| compound | system | functional | remark | energy of the transition state relative to the neutral site alone and NH3 in the gas [eV] |
|---|---|---|---|---|
| regular Si-N bond near the nitrided SiO₂/4H-SiC interface on the polar faces | 0.3 Å into the amorphous SiO2 from interface 1, the Si face, (0001), of 4H-SiC against nitrided SiO2, total charge 0, reaction: Si-N + NH3 → Si-NH2 + H-N | RPBE | one path at one site in one model; more than one step, with one saddle converged; not checked against measurements | 3.86 |
| regular near-interface Ge-Ge bond in a nitrided-GeO₂/Ge(001) stack | 1.1 Å into the Ge from interface 2, total charge 0, reaction: among the atoms of Ge-Ge + NH3, a step that breaks Ge-N, Ge-Ge and N-H and forms Ge-H, Ge-H, Ge-O and Ge-N | HISS | one path at one site in one model; a more direct path may be much lower; an end point may not be fully relaxed; more than one step, with one saddle converged; not checked against measurements | 2.81 |
| oxygen vacancy (V_O) in the vicinity of the SiO₂/Si(001) interface | 0.0 Å into the Si from interface 1, total charge 0, reaction: Si-Si + NH3 → Si-NH2 + H-Si | RPBE | one path at one site in one model; the bonds that change differ from those named; may include a change elsewhere in the stack; more than one step, with one saddle converged; not checked against measurements | 2.52 |